## PtPdGe$_{4}$ (space group R-3m, no. 166), neutral vacant Ge site (next to 1 Pd and 3 Pt), 24-site supercell, all Δμ = 0 relative to the elemental phases
r2SCAN meta-GGA results
defect formation enthalpy ΔH$_{f}$: 0.38 eV

## VMnFeAl (space group F-43m, no. 216), (110) face, film 8.0 angstroms in thickness
vdW-DF2 results
remark: doubtful
total magnetic moment per atom: 0.56 Bohr magnetons per atom

## Y$_{2}$RhSi$_{2}$ (space group C2/m, no. 12), neutral Y-on-Rh antisite, periodic cell with 30 atoms
TM results
electronic density of states near the Fermi level (within about 0.4 eV): 0.639 states/eV per atom

## K$_{2}$LiAlH$_{6}$ (space group Fm-3m, no. 225), neutral vacant H site, periodic cell with 40 atoms
RS-DDH results
calculated highest occupied to lowest unoccupied eigenvalue gap: 1.878 eV
total spin magnetic moment of the cell: 1 μ_B
max. atomic spin moment m$_{s}$: 0.089 μ_B

## Co$_{3}$Zn (space group R-3m, no. 166)
PBEsol+DMFT results
largest paramagnetic-state d-shell local moment at long times: 0.679 μ_B
maximum instantaneous local moment of a d shell: 1.574 μ_B
ratio of the quasiparticle effective mass to the band mass: 2.096

## NiAgCu$_{2}$In$_{2}$ (space group P3m1, no. 156), (11-20) face, film 4.4 angstroms in thickness
DFT (PBEsol) results
remark: doubtful
electronic density of states near the Fermi level (within about 0.2 eV): 0.438 states/eV per atom

## BaSrMg$_{2}$Si$_{2}$ (space group P4mm, no. 99), neutral Sr-on-Mg antisite, periodic cell with 24 atoms
r2SCAN meta-GGA results
electronic density of states near the Fermi level (within about 0.4 eV): 0.118 states/eV per atom

## CuS$_{2}$C$_{2}$O$_{6}$F$_{6}$ (space group P-1, no. 2), sheet, 1-layer
rVV10 results
electron affinity χ: 6.54 eV

## CuFeCo$_{4}$Se$_{8}$ (space group I-4m2, no. 119)
r2SCAN meta-GGA results
remark: not the ground state
a: 7.083 Å
unit-cell parameter c: 10.02 Å

## chalcopyrite AgGaS$_{2}$, Fe-on-Ga substitution, 1 in every 8 substituted
r2SCAN meta-GGA results
total spin magnetic moment of the cell: 5.001 μ_B
max. atomic spin moment m$_{s}$: 3.669 μ_B

## SiAsS (space group P-1, no. 2), sheet, 2 monolayers
revTPSS results
reciprocal of the direction-averaged inverse hole effective mass: 2.037 m0

## Mg$_{6}$Pt$_{5}$Au (space group P2/m, no. 10), Ag-on-Mg substitution (next to 2 Au, 4 Mg and 6 Pt), 1 in every 12 substituted
r2SCAN meta-GGA results
a: 4.657 Å
unit-cell edge length b: 5.922 Å
unit-cell parameter c: 6.933 Å
mean distance between the dopant and its 12 nearest neighbours: 2.841 Å
volume change per atom: 0.293 %

## K2B4BiPO12 (space group P-1)
SevenNet-0 (machine-learned potential) results
enthalpy of formation: -1.98 eV/atom

## CuAl2O4 (space group I41/amd), Cd substituting for Cu, 1 in 4
PBEsol+D3(BJ) results
remark: doubtful: it includes the strain energy of another functional's geometry
substitution energy: -1.15 eV

## CaPdSi (space group P2$_{1}$/c, no. 14), Co-on-Pd substitution, 1 in every 8 substituted
r2SCAN meta-GGA results
electronic density of states near the Fermi level (within about 0.4 eV): 0.357 states/eV per atom

## Ga$_{2}$GeO$_{5}$ (space group Cmcm, no. 63), (010) face, film 9.8 angstroms in thickness
HISS results
remark: doubtful: it includes the strain energy of another functional's geometry
γ$_{surf}$: 1.23 J/m2

## La$_{2}$PAs (space group R-3m, no. 166), (11-20) face, film 8.5 angstroms in thickness
LDA+SOC results
calculated direct gap E$_{g}$,dir: 0.356 eV

## Ag$_{9}$In$_{2}$Bi (space group P4/mmm, no. 123), neutral vacant Ag site (site 1 of 4), periodic cell with 24 atoms
r2SCAN meta-GGA results
electronic density of states near the Fermi level (within about 0.4 eV): 0.317 states/eV per atom

## SnSi$_{4}$C$_{5}$ (space group P3m1, no. 156), B-on-Si substitution (site 1 of 4), 1 in every 16 substituted
r2SCAN meta-GGA results
a: 3.152 Å
unit-cell parameter c: 13.05 Å
mean distance between the dopant and its 4 nearest neighbours: 1.813 Å
volume change per atom: -1.675 %

## Hf$_{2}$TaS$_{5}$Te (space group Cm, no. 8), sheet, 1-layer
r2SCAN+D3(BJ) results
remark: doubtful
work function: 4.86 eV

## TlGaF$_{6}$ (space group R-3, no. 148), Al-on-Ga substitution, 1 in every 4 substituted
PBEsol+D3(BJ) results
calculated highest occupied to lowest unoccupied eigenvalue gap: 2.796 eV

## Ta$_{2}$Ti$_{3}$C$_{5}$ (space group R-3m, no. 166)
r2SCAN+SOC results
electronic density of states near the Fermi level (within about 0.4 eV): 0.251 states/eV per atom

## BaRh$_{2}$In (space group P6$_{3}$/mmc, no. 194), (10-10) face, film 12.0 angstroms in thickness
PBEsol+DMFT results
largest paramagnetic-state d-shell local moment at long times: 0.134 μ_B
maximum instantaneous local moment of a d shell: 1.154 μ_B
ratio of the quasiparticle effective mass to the band mass: 1.207

## YCu$_{4}$P$_{2}$ (space group P4$_{2}$/mnm, no. 136)
PET-OMat-S (machine-learned potential) results
bulk modulus K: 123 GPa